Computed values

Within PBEsol, Sr3Ru2SnO9 in Cmmm is found to have an electronic DOS in a window of about ±0.4 eV centered on the Fermi energy of 0.356 states/eV per atom, a spin polarization P close to the Fermi level of -12.01 % and a maximum local spin moment of 1.326 μB.

Within PBE, Sn6Mn6Zr in P6/mmm, hexagonal is found to have a total magnetic moment per atom of 1.00 μB per atom.

CdLaLi2 in Fm-3m, cubic was studied in r2SCAN, where its electronic DOS in a window of about ±0.2 eV centered on the Fermi energy equals 1.047 states/eV per atom and its average vF equals 2.941 10⁵ m/s.

A freestanding sheet of GeSnS2Se2 (uniaxially strained by +2.4% along a shortest lattice vector, transverse dimensions unchanged) was studied in HSEsol, where its conduction band minimum below the vacuum level equals 5.58 eV.

Within PBEsol, Al7Cu4CoIr4 in Cmm2, orthorhombic is found to have a total magnetic moment per atom of 0.14 μB per atom.

Cd2Pb8S5Te5 in Cm, monoclinic (-2% axial strain in the [100] direction) was studied in PBE, where its volume per atom equals 30.8 Å³/atom.

Within PBE, Ni3FeB2 in Fmm2, orthorhombic is found to have a longest B–neighbour distance in the first coordination sphere of 2.157 angstrom.

Within PBEsol, a freestanding sheet of GeC (uniaxially strained by +1.6% along a shortest lattice vector, transverse dimensions unchanged) is found to have a conduction band minimum below the vacuum level of 2.90 eV.

Within LDA, SnGeSi6 in R3m, rhombohedral (at 2 GPa) is found to have a volume per atom of 20.8 Å³/atom.

Within PET-OMat-S (machine-learned potential), GeSi7C8 in R3m (remark: without LO-TO splitting) is found to have a top zone-centre optical mode of 903 1/cm.

CaF2-type CoSi2 (+1.5% axial strain in the [110] direction) was studied in GFN1-xTB (tight binding), where its lowest optical-branch frequency at the BZ center (negative for an imaginary mode) equals 293.0 1/cm.

Within PBEsol, Be3Cd3S5Se in P3m1, trigonal (+1% axial strain in the [0001] direction) is found to have a volume per atom of 19.7 Å³/atom.

ZnMgTe2 in R3m, rhombohedral (at 0.5 GPa) was studied in PBEsol, where its volume per atom equals 30.3 Å³/atom.

PdAg3Au2Sn2 in Pm (-0.5% biaxial strain in the (010) plane) was studied in PET-OMat-S (machine-learned potential), where its E_strain equals 0.300 meV atom⁻¹ and its ⟨σ∥⟩ (tension positive) equals -0.523 GPa.

Within PBEsol, Sn3TiS4Se4 in C2/m, monoclinic (+3% isotropic strain within the (010) plane) is found to have an electronic DOS in a window of about ±0.4 eV centered on the Fermi energy of 0.316 states/eV per atom, an E_strain of 8.951 meV atom⁻¹ and a ⟨σ∥⟩ (tension positive) of 1.936 GPa.

Within PET-OMAD-S (machine-learned potential), ZrHfO4 in P-4m2, tetragonal (-0.5% axial strain in the [001] direction) is found to have a volume per atom of 10.9 Å³/atom.